Simulation summary

- SrMgSbCl (R-3m, no. 166), carriers: holes: HSE06 (remark: or more) mh* (HSE06, no SOC, heaviest direction) 50 m0